Simulation summary

α-cristobalite SiO2(101) slab bearing 4.9 single silanols (≡Si-OH) per square nanometer of surface, band of the bend of OH bonded to Si (mixed with the Si-O stretch of OH bonded to Si; motion of the slab's own bonds; the 3rd highest in wavenumber of 3 such; 2 modes per cell) at the reacting site before the step Hf-O-H* + HfCl4 → Hf-O-HfCl3* + HCl (earlier: HfCl4 binds at O-H and loses Cl as HCl, then H2O replaces the grafted group's Cl with OH, releasing HCl (three times)), 1.6 nm² supercell by rev-vdW-DF2 (remark: such values missed their lab check in r2SCAN+rVV10) => intensity-weighted band centre (harmonic) 867 cm^-1